- OH-terminated α-cristobalite SiO₂(101) with 4.9 OH nm⁻² as single silanols, reaction O-WF5* + AcOH → O-WF4(OAc)* + HF (co-reactant's ligand exchange; following O-H* + WF6 → O-WF5* + HF; the grafted W is bonded to one O of the surface), 1.63 nm² cell: transition-state theory on rev-vdW-DF2//r²SCAN+rVV10 (remark: r2SCAN+rVV10 missed its lab check on barriers; a lower path may exist; the products lie above the transition state) log10 k for the surface reaction of the adsorbed reactant (k in s⁻¹, 300 °C) 2.4, log10 k for the surface reaction of the adsorbed reactant (k in s⁻¹, 400 °C) 3.7